formula  symmetry  system  theory  remark  result
MnFe3Ni2  C2/m  (0 0 1) surface, 15.6 Å thick layer  DFT-PBEsol  doubtful  vacuum work function 4.6 eV
ZrTi2Sn2S10  -  2D sheet  DFT (r2SCAN)  -  cell parameter a 3.583 angstrom; unit-cell parameter b 31.33 angstrom; thickness between the outermost atoms 3.049 angstrom
LaAg2Zn2  -  (100) slab, film thickness ~8 Å, plane indexed on the ordered lattice, Au replacing the outermost Ag atoms  hybrid DFT (HSE06)  -  electronic DOS in a window of about ±0.2 eV centered on the Fermi energy 0.463 states/eV per atom
PuCl3  P63/m  -  hybrid DFT (HSE06)  doubtful  electronic DOS in a window of about ±0.4 eV centered on the Fermi energy 0.573 states/eV per atom; spin polarization P close to the Fermi level 100 %
Nb3S4  P63/m  Li_Nb, 1 out of 12  DFT (r2SCAN)  -  electronic DOS in a window of about ±0.4 eV centered on the Fermi energy 0.373 states/eV per atom
Ti4CuAl3  R3m  (11-20) surface, 4.3 Å thick layer  DFT (r2SCAN)  -  mean NN distance 2.576 angstrom; slab thickness between the outermost nuclei 2.775 angstrom; smallest interatomic separation 2.303 angstrom
LaZnAl  P4/nmm  -  DFT-PBEsol  -  electronic DOS in a window of about ±0.4 eV centered on the Fermi energy 0.838 states/eV per atom
In6Ga2TeSe7  -  Te_Ga× (next to 1 In, 1 Se and 2 Te) in a sheet, 32-atom host supercell  DFT (r2SCAN)  -  thickness between the outermost atoms 6.144 angstrom; average outward displacement of the defect's nearest neighbors 0.418 angstrom; maximum host-atom displacement 1.113 angstrom
Cd4Hg2Se3Te3  P3m1  Au_Hg (next to 1 Se and 3 Te), 1 out of 6  optB88-vdW  doubtful: it includes the strain energy of another functional's geometry  energy of substitution 1.3 eV
MnAu2Zn  -  (110) slab, ca. 9 Å thick, outermost gold exchanged for silver  DFT-PBEsol  -  electronic DOS in a window of about ±0.2 eV centered on the Fermi energy 0.465 states/eV per atom; maximum local spin moment 4.088 μB
Pt3Ni7  C2/m  (1 1 0) surface, 14.0 Å thick layer  DFT (r2SCAN)  -  mean NN distance 2.500 angstrom; slab thickness between the outermost nuclei 13.07 angstrom; smallest interatomic separation 2.451 angstrom
Sr3Zn3Ga  P-1  (0 1 0) surface, 11.1 Å thick layer  hybrid DFT (HSE06)  -  electronic DOS in a window of about ±0.2 eV centered on the Fermi energy 0.577 states/eV per atom